- ZrTaB2 (#123): r²SCAN density of states within about 0.2 eV of the Fermi level 0.303 states/eV per atom, mean Fermi velocity 8.144 10⁵ m/s
- Bi2Sb2S3Te3 (R3m): LDA bulk modulus 44 GPa